Computed values

elemental silicon, complex of a substitutional Se impurity and a substitutional Te impurity (Se$_{\mathrm{Si}}$–Te$_{\mathrm{Si}}$), net spin moment: 0 μB for charge +2, 1 μB for charge +1 by DD-r2SCAN (remark: such values missed their lab check) → emission FWHM at 0 K for electron capture in charge state +2 0.06 eV, 0 K emission peak width (FWHM) for capture of a VBM hole by the +1 charge state 0.06 eV
ferroelectric orthorhombic hafnium(IV) oxide, Mg replacing Hf (Mg$_{\mathrm{Hf}}$), net spin moment: 1 μB for charge -1, 0 μB for charge -2 by DD-r2SCAN (remark: one charge is never the lowest (negative U); such values missed their lab check) → emission FWHM at 0 K for electron capture in charge state -1 0.57 eV